Calculated properties

Formula & Space group & Theory & Result \\
\hline
O$_9$P$_3$Sm & No. 20 & r²SCAN shifted to the HSE06 gap & refractive index at long wavelengths 1.62; electronic permittivity 2.62; refractive index at 589 nm 1.63; birefringence at long wavelengths 0.031; birefringence at 589 nm 0.032; Abbe number 76 \\
NiO$_4$Ta & No. 13 & r²SCAN+U & shear modulus 81.5 GPa; Young's modulus 214 GPa; Poisson ratio 0.31; density 8.10 g/cm³; hydrostatic bulk modulus 187 GPa; universal anisotropy index 0.37 \\
AcAl$_2$AmO$_6$ & No. 138 & r²SCAN shifted to the HSE06 gap & calculated onset above band gap 0.39 eV; onset of direct absorption at 10 per μm 2.97 eV; direct absorption at 589 nm 0.00 per μm; efficiency of an ideal solar cell 0.5 μm thick by direct absorption 5.0 % \\
NiRh4Pd & P4/mmm & DFT-r2SCAN & states at the Fermi level per eV per atom of its element (Ni 3d) 1.07; states at the Fermi level per eV per atom of its element (Rh 4d) 1.55; states at the Fermi level per eV per atom of its element (Pd 4d) 0.90 \\
K$_2$PuSnTe$_4$ & No. 10 & r²SCAN+rVV10 & states at the Fermi level 0.60 per eV per atom \\
AgAu$_4$Mg & No. 12 & DFT-r2SCAN & interband ε2 (3 eV) 6.4; interband ε2 (5 eV) 4.4 \\
F$_7$LuZr & No. 4 & DFT-r2SCAN & energy of formation -4.18 eV per atom \\
Cu$_3$S$_3$Tl & No. 223 & DFT-r2SCAN & mean Bader charge (Tl) 0.68 e; mean Bader charge (Cu) 0.58 e; mean Bader charge (S) -0.80 e \\
PdRh$_2$Zn$_9$ & No. 123 & DFT-r2SCAN & absorption of a small sphere in water (400 to 700 nm) 27 μm²/μm³; absorption of a small sphere in water (700 to 1350 nm) 2.8 μm²/μm³ \\
Fe$_2$MnO$_{24}$P$_6$Sb$_2$ & No. 148 & r²SCAN+U & electron mass (in the ab plane) 32 m_e; electron mass (along c) 22 m_e \\
Na2Mn2VTe6 & C2/m & r²SCAN+rVV10 & electrons per atom (filled shells, Te 5p) 4.7; band centre from the Fermi level (filled shells, Te 5p) -2.73 eV \\
Au$_2$CuGaZn & No. 11 & DFT-r2SCAN & states at the Fermi level 0.23 per eV per atom \\
Cu4TeSeS2 & I-4 & DFT-r2SCAN & elastic constant (C11) 87.9 GPa; elastic constant (C12) 76.3 GPa; elastic constant (C13) 75.0 GPa; elastic constant (C33) 93.6 GPa; elastic constant (C44) 20.1 GPa; elastic constant (C66) 22.7 GPa \\
MgCd4Se5 & R3m & r²SCAN+rVV10 & mean Bader basin volume (Mg) 7.0 Å³; mean Bader basin volume (Cd) 22.1 Å³; mean Bader basin volume (Se) 36.8 Å³ \\
Na$_2$O$_{13}$P$_2$V$_3$ & No. 56 & DFT-HSE06 & sizes of the largest moments within atomic spheres (V) 0.67 μB \\
AlLaO$_3$ & No. 74 & DFT-r2SCAN & mean Bader charge (La) 2.15 e; mean Bader charge (Al) 2.59 e; mean Bader charge (O) -1.58 e \\